First-principles data

Formula & Case & Functional & Remark & s contribution to the local spin moment in the PAW sphere [electrons] & p spin population ρp inside the atom's PAW sphere [electrons] & d contribution to the atomic spin moment inside the PAW sphere [electrons] \\
\hline
Ga₂O₃ (amorphous) & Ga atom (neighbours O at 1.86, 1.88, 1.91, 2.02 and 2.06 Å; nearest metal Ga at 2.90 Å; 4.49 Å from the defect) at an O vacancy with one H 2.9 Å away (charge 0; as H on metal; the missing O was bonded to 3 Ga; the metals nearest to the vacant site are Ga at 1.4 Å, Ga at 1.8 Å, Ga at 2.6 Å, Ga at 3.4 Å and Ga at 3.5 Å) & HSE06 on r2SCAN geometries & a learned potential made the glass; this form is never the stable one in HSE06 & 0.002 & 0.003 & 0.002 \\